Calculated properties

Calculations on ZnSc2S4 thiospinel (temperature: 300, grain: 50) with Boltzmann equation in PET-MAD, on a structure that the potential relaxed and DFT didn't yield a relative coherence contribution to the lattice thermal conductivity at 300 K (BTE, machine-learned potential) of 4 %, a 4ph share of the total scattering rate of heat-carrying phonons at 300 K (phonon BTE with an ML potential) of 6 %, a phonon mean-free-path at a normalised accumulated thermal conductivity of 0.5 at 300 K (Peierls–Boltzmann equation, ML interatomic potential) of 105.1 nm and an orientationally averaged lattice thermal conductivity κ_lat with grain-boundary scattering (d = 50 nm, T = 300 K, ML potential, BTE) of 3.71 W/(m·K).
Calculations on CsBe2(BO3)F2 (R32, no. 155) (temperature: 300) with Boltzmann equation in PET-MAD, on a structure that the potential relaxed and DFT didn't yield a relative coherence contribution to the lattice thermal conductivity at 300 K (BTE, machine-learned potential) of 8 %, a 4ph share of the total scattering rate of heat-carrying phonons at 300 K (phonon BTE with an ML potential) of 20 % and a phonon mean-free-path at a normalised accumulated thermal conductivity of 0.5 at 300 K (Peierls–Boltzmann equation, ML interatomic potential) of 5.0 nm.
Calculations on orthorhombic CaBr2 (temperature: 300) with Boltzmann equation in PET-MAD, on a structure that the potential relaxed and DFT didn't yield a relative coherence contribution to the lattice thermal conductivity at 300 K (BTE, machine-learned potential) of 9 %, a 4ph share of the total scattering rate of heat-carrying phonons at 300 K (phonon BTE with an ML potential) of 23 % and a phonon mean-free-path at a normalised accumulated thermal conductivity of 0.5 at 300 K (Peierls–Boltzmann equation, ML interatomic potential) of 4.7 nm.
With Boltzmann equation in PET-MAD, on a structure that the potential relaxed and DFT didn't, we obtain for KSbSe2 (C2/c, no. 15) (temperature: 300) a relative coherence contribution to the lattice thermal conductivity at 300 K (BTE, machine-learned potential) of 17 %, a 4ph share of the total scattering rate of heat-carrying phonons at 300 K (phonon BTE with an ML potential) of 12 % and a phonon mean-free-path at a normalised accumulated thermal conductivity of 0.5 at 300 K (Peierls–Boltzmann equation, ML interatomic potential) of 7.0 nm.
With Boltzmann equation in PET-MAD, on a structure that the potential relaxed and DFT didn't, we obtain for BaPdO2 (Cmcm) (temperature: 300) a relative coherence contribution to the lattice thermal conductivity at 300 K (BTE, machine-learned potential) of 4 %, a 4ph share of the total scattering rate of heat-carrying phonons at 300 K (phonon BTE with an ML potential) of 7 % and a phonon mean-free-path at a normalised accumulated thermal conductivity of 0.5 at 300 K (Peierls–Boltzmann equation, ML interatomic potential) of 14.5 nm.
With Boltzmann equation in PET-MAD, on a structure that the potential relaxed and DFT didn't, we obtain for CsLaS6 (P4/nbm, no. 125) (temperature: 300) a relative coherence contribution to the lattice thermal conductivity at 300 K (BTE, machine-learned potential) of 26 %, a 4ph share of the total scattering rate of heat-carrying phonons at 300 K (phonon BTE with an ML potential) of 17 % and a phonon mean-free-path at a normalised accumulated thermal conductivity of 0.5 at 300 K (Peierls–Boltzmann equation, ML interatomic potential) of 4.4 nm.
Calculations on Ba2Sn3O8 (C2/m) (temperature: 300) with Boltzmann equation in PET-MAD, on a structure that the potential relaxed and DFT didn't yield a relative coherence contribution to the lattice thermal conductivity at 300 K (BTE, machine-learned potential) of 4 %, a 4ph share of the total scattering rate of heat-carrying phonons at 300 K (phonon BTE with an ML potential) of 3 % and a phonon mean-free-path at a normalised accumulated thermal conductivity of 0.5 at 300 K (Peierls–Boltzmann equation, ML interatomic potential) of 54.6 nm.
Calculations on ordered K1.5Na1.5As (P21/m, no. 11) (temperature: 300) with Boltzmann equation in PET-MAD, on a structure that the potential relaxed and DFT didn't yield a relative coherence contribution to the lattice thermal conductivity at 300 K (BTE, machine-learned potential) of 42 %, a 4ph share of the total scattering rate of heat-carrying phonons at 300 K (phonon BTE with an ML potential) of 13 % and a phonon mean-free-path at a normalised accumulated thermal conductivity of 0.5 at 300 K (Peierls–Boltzmann equation, ML interatomic potential) of 6.0 nm.
With Boltzmann equation in PET-MAD, on a structure that the potential relaxed and DFT didn't, we obtain for SrCa2I6 (P312, no. 149) (temperature: 300) a relative coherence contribution to the lattice thermal conductivity at 300 K (BTE, machine-learned potential) of 19 %, a 4ph share of the total scattering rate of heat-carrying phonons at 300 K (phonon BTE with an ML potential) of 19 % and a phonon mean-free-path at a normalised accumulated thermal conductivity of 0.5 at 300 K (Peierls–Boltzmann equation, ML interatomic potential) of 8.6 nm.
Calculations on LiSrAs (P-6m2, no. 187) (temperature: 300, grain: 50) with Boltzmann equation in PET-MAD, on a structure that the potential relaxed and DFT didn't yield a relative coherence contribution to the lattice thermal conductivity at 300 K (BTE, machine-learned potential) of 1 %, a 4ph share of the total scattering rate of heat-carrying phonons at 300 K (phonon BTE with an ML potential) of 28 %, a phonon mean-free-path at a normalised accumulated thermal conductivity of 0.5 at 300 K (Peierls–Boltzmann equation, ML interatomic potential) of 14.6 nm and an orientationally averaged lattice thermal conductivity κ_lat with grain-boundary scattering (d = 50 nm, T = 300 K, ML potential, BTE) of 2.84 W/(m·K).
With Boltzmann equation in PET-MAD, on a structure that the potential relaxed and DFT didn't, we obtain for Ba3ZrSiSe7 (P63, no. 173) (temperature: 300) a relative coherence contribution to the lattice thermal conductivity at 300 K (BTE, machine-learned potential) of 27 %, a 4ph share of the total scattering rate of heat-carrying phonons at 300 K (phonon BTE with an ML potential) of 9 % and a phonon mean-free-path at a normalised accumulated thermal conductivity of 0.5 at 300 K (Peierls–Boltzmann equation, ML interatomic potential) of 17.2 nm.
With Boltzmann equation in PET-MAD, on a structure that the potential relaxed and DFT didn't, we obtain for LuSF (Pnma, no. 62) (temperature: 300) a relative coherence contribution to the lattice thermal conductivity at 300 K (BTE, machine-learned potential) of 6 %, a 4ph share of the total scattering rate of heat-carrying phonons at 300 K (phonon BTE with an ML potential) of 4 % and a phonon mean-free-path at a normalised accumulated thermal conductivity of 0.5 at 300 K (Peierls–Boltzmann equation, ML interatomic potential) of 24.7 nm.
Calculations on KBeB3N4 (P63/mmc) (temperature: 300) with Boltzmann equation in PET-MAD, on a structure that the potential relaxed and DFT didn't yield a relative coherence contribution to the lattice thermal conductivity at 300 K (BTE, machine-learned potential) of 1 %, a 4ph share of the total scattering rate of heat-carrying phonons at 300 K (phonon BTE with an ML potential) of 12 % and a phonon mean-free-path at a normalised accumulated thermal conductivity of 0.5 at 300 K (Peierls–Boltzmann equation, ML interatomic potential) of 17.4 nm.
With Boltzmann equation in PET-MAD, on a structure that the potential relaxed and DFT didn't, we obtain for BaSiB2O6 (R-3, no. 148) (temperature: 300) a relative coherence contribution to the lattice thermal conductivity at 300 K (BTE, machine-learned potential) of 9 %, a 4ph share of the total scattering rate of heat-carrying phonons at 300 K (phonon BTE with an ML potential) of 11 % and a phonon mean-free-path at a normalised accumulated thermal conductivity of 0.5 at 300 K (Peierls–Boltzmann equation, ML interatomic potential) of 4.9 nm.
With Boltzmann equation in PET-MAD, on a structure that the potential relaxed and DFT didn't, we obtain for BaIn2O4 (P21/m, no. 11) (temperature: 300) a relative coherence contribution to the lattice thermal conductivity at 300 K (BTE, machine-learned potential) of 5 %, a 4ph share of the total scattering rate of heat-carrying phonons at 300 K (phonon BTE with an ML potential) of 3 % and a phonon mean-free-path at a normalised accumulated thermal conductivity of 0.5 at 300 K (Peierls–Boltzmann equation, ML interatomic potential) of 20.9 nm.
With Boltzmann equation in PET-MAD, on a structure that the potential relaxed and DFT didn't, we obtain for Ba3Ge4Te (I4/mcm, no. 140) (temperature: 300) a relative coherence contribution to the lattice thermal conductivity at 300 K (BTE, machine-learned potential) of 22 %, a 4ph share of the total scattering rate of heat-carrying phonons at 300 K (phonon BTE with an ML potential) of 20 % and a phonon mean-free-path at a normalised accumulated thermal conductivity of 0.5 at 300 K (Peierls–Boltzmann equation, ML interatomic potential) of 5.3 nm.
With Boltzmann equation in PET-MAD, on a structure that the potential relaxed and DFT didn't, we obtain for ZnBe2N2 (R-3m, no. 166) (temperature: 300) a relative coherence contribution to the lattice thermal conductivity at 300 K (BTE, machine-learned potential) of 0.0 %, a 4ph share of the total scattering rate of heat-carrying phonons at 300 K (phonon BTE with an ML potential) of 5 % and a phonon mean-free-path at a normalised accumulated thermal conductivity of 0.5 at 300 K (Peierls–Boltzmann equation, ML interatomic potential) of 43.7 nm.
With Boltzmann equation in PET-MAD, on a structure that the potential relaxed and DFT didn't, we obtain for Li3SrCuN2 (Imma, no. 74) (temperature: 300) a relative coherence contribution to the lattice thermal conductivity at 300 K (BTE, machine-learned potential) of 3 %, a 4ph share of the total scattering rate of heat-carrying phonons at 300 K (phonon BTE with an ML potential) of 8 % and a phonon mean-free-path at a normalised accumulated thermal conductivity of 0.5 at 300 K (Peierls–Boltzmann equation, ML interatomic potential) of 16.8 nm.
Calculations on TaOI2 (C2/m, no. 12) (temperature: 300) with Boltzmann equation in PET-MAD, on a structure that the potential relaxed and DFT didn't yield a relative coherence contribution to the lattice thermal conductivity at 300 K (BTE, machine-learned potential) of 1 %, a 4ph share of the total scattering rate of heat-carrying phonons at 300 K (phonon BTE with an ML potential) of 10 %, a phonon mean-free-path at a normalised accumulated thermal conductivity of 0.5 at 300 K (Peierls–Boltzmann equation, ML interatomic potential) of 31.6 nm, a κ_ph(300 K) along a from Boltzmann transport with a machine-learned force field of 1.22 W/(m·K), a lattice contribution to the thermal conductivity along b at 300 K (Boltzmann transport, ML interatomic potential) of 18.42 W/(m·K) and a c-axis lattice thermal conductivity at 300 K from the Boltzmann transport equation with a machine-learned potential of 11.76 W/(m·K).
Calculations on BiRhO3 (Cmcm, no. 63) (temperature: 300) with Boltzmann equation in PET-MAD, on a structure that the potential relaxed and DFT didn't yield a relative coherence contribution to the lattice thermal conductivity at 300 K (BTE, machine-learned potential) of 1 %, a 4ph share of the total scattering rate of heat-carrying phonons at 300 K (phonon BTE with an ML potential) of 7 % and a phonon mean-free-path at a normalised accumulated thermal conductivity of 0.5 at 300 K (Peierls–Boltzmann equation, ML interatomic potential) of 30.0 nm.
With Boltzmann equation in PET-MAD, on a structure that the potential relaxed and DFT didn't, we obtain for Rb2LiCoF6 (P-3m1, no. 164) (temperature: 300) a relative coherence contribution to the lattice thermal conductivity at 300 K (BTE, machine-learned potential) of 11 %, a 4ph share of the total scattering rate of heat-carrying phonons at 300 K (phonon BTE with an ML potential) of 16 % and a phonon mean-free-path at a normalised accumulated thermal conductivity of 0.5 at 300 K (Peierls–Boltzmann equation, ML interatomic potential) of 6.5 nm.
Calculations on Hg2Pd3O8 (R-3m, no. 166) (temperature: 300) with Boltzmann equation in PET-MAD, on a structure that the potential relaxed and DFT didn't yield a relative coherence contribution to the lattice thermal conductivity at 300 K (BTE, machine-learned potential) of 5 %, a 4ph share of the total scattering rate of heat-carrying phonons at 300 K (phonon BTE with an ML potential) of 7 % and a phonon mean-free-path at a normalised accumulated thermal conductivity of 0.5 at 300 K (Peierls–Boltzmann equation, ML interatomic potential) of 19.8 nm.
Calculations on NaLi4CuN2 (Imm2) (temperature: 300) with Boltzmann equation in PET-MAD, on a structure that the potential relaxed and DFT didn't yield a relative coherence contribution to the lattice thermal conductivity at 300 K (BTE, machine-learned potential) of 17 %, a 4ph share of the total scattering rate of heat-carrying phonons at 300 K (phonon BTE with an ML potential) of 17 % and a phonon mean-free-path at a normalised accumulated thermal conductivity of 0.5 at 300 K (Peierls–Boltzmann equation, ML interatomic potential) of 3.8 nm.
With Boltzmann equation in PET-MAD, on a structure that the potential relaxed and DFT didn't, we obtain for BaSc2S4 (Pmma, no. 51) (temperature: 300) a relative coherence contribution to the lattice thermal conductivity at 300 K (BTE, machine-learned potential) of 4 %, a 4ph share of the total scattering rate of heat-carrying phonons at 300 K (phonon BTE with an ML potential) of 5 % and a phonon mean-free-path at a normalised accumulated thermal conductivity of 0.5 at 300 K (Peierls–Boltzmann equation, ML interatomic potential) of 16.6 nm.
With Boltzmann equation in PET-MAD, on a structure that the potential relaxed and DFT didn't, we obtain for Cs3MoN3 (C2/m, no. 12) (temperature: 300) a relative coherence contribution to the lattice thermal conductivity at 300 K (BTE, machine-learned potential) of 29 %, a 4ph share of the total scattering rate of heat-carrying phonons at 300 K (phonon BTE with an ML potential) of 23 % and a phonon mean-free-path at a normalised accumulated thermal conductivity of 0.5 at 300 K (Peierls–Boltzmann equation, ML interatomic potential) of 2.8 nm.
With Boltzmann equation in PET-MAD, on a structure that the potential relaxed and DFT didn't, we obtain for AgGaSnSe4 (I-4) (temperature: 300) a relative coherence contribution to the lattice thermal conductivity at 300 K (BTE, machine-learned potential) of 2 %, a 4ph share of the total scattering rate of heat-carrying phonons at 300 K (phonon BTE with an ML potential) of 23 % and a phonon mean-free-path at a normalised accumulated thermal conductivity of 0.5 at 300 K (Peierls–Boltzmann equation, ML interatomic potential) of 96.8 nm.
With Boltzmann equation in PET-MAD, on a structure that the potential relaxed and DFT didn't, we obtain for Sr2BiVO6 (Cmc21, no. 36) (temperature: 300) a relative coherence contribution to the lattice thermal conductivity at 300 K (BTE, machine-learned potential) of 15 %, a 4ph share of the total scattering rate of heat-carrying phonons at 300 K (phonon BTE with an ML potential) of 10 % and a phonon mean-free-path at a normalised accumulated thermal conductivity of 0.5 at 300 K (Peierls–Boltzmann equation, ML interatomic potential) of 19.5 nm.
Calculations on CaSc2S4 (P21/m, no. 11) (temperature: 300) with Boltzmann equation in PET-MAD, on a structure that the potential relaxed and DFT didn't yield a relative coherence contribution to the lattice thermal conductivity at 300 K (BTE, machine-learned potential) of 6 %, a 4ph share of the total scattering rate of heat-carrying phonons at 300 K (phonon BTE with an ML potential) of 6 % and a phonon mean-free-path at a normalised accumulated thermal conductivity of 0.5 at 300 K (Peierls–Boltzmann equation, ML interatomic potential) of 15.9 nm.
With Boltzmann equation in PET-MAD, on a structure that the potential relaxed and DFT didn't, we obtain for TlLaW2O8 (I-4, no. 82) (temperature: 300) a relative coherence contribution to the lattice thermal conductivity at 300 K (BTE, machine-learned potential) of 16 %, a 4ph share of the total scattering rate of heat-carrying phonons at 300 K (phonon BTE with an ML potential) of 10 % and a phonon mean-free-path at a normalised accumulated thermal conductivity of 0.5 at 300 K (Peierls–Boltzmann equation, ML interatomic potential) of 13.0 nm.
Calculations on La2NBrCl2 (Ima2, no. 46) (temperature: 300) with Boltzmann equation in PET-MAD, on a structure that the potential relaxed and DFT didn't yield a relative coherence contribution to the lattice thermal conductivity at 300 K (BTE, machine-learned potential) of 20 % and a 4ph share of the total scattering rate of heat-carrying phonons at 300 K (phonon BTE with an ML potential) of 10 %.
With Boltzmann equation in PET-MAD, on a structure that the potential relaxed and DFT didn't, we obtain for LaAuO3 (Pnma, no. 62) (temperature: 300) a relative coherence contribution to the lattice thermal conductivity at 300 K (BTE, machine-learned potential) of 4 %, a 4ph share of the total scattering rate of heat-carrying phonons at 300 K (phonon BTE with an ML potential) of 4 % and a phonon mean-free-path at a normalised accumulated thermal conductivity of 0.5 at 300 K (Peierls–Boltzmann equation, ML interatomic potential) of 20.3 nm.
With Boltzmann equation in PET-MAD, on a structure that the potential relaxed and DFT didn't, we obtain for alphaII-VO(PO4) (temperature: 300) a relative coherence contribution to the lattice thermal conductivity at 300 K (BTE, machine-learned potential) of 4 %, a 4ph share of the total scattering rate of heat-carrying phonons at 300 K (phonon BTE with an ML potential) of 8 % and a phonon mean-free-path at a normalised accumulated thermal conductivity of 0.5 at 300 K (Peierls–Boltzmann equation, ML interatomic potential) of 27.5 nm.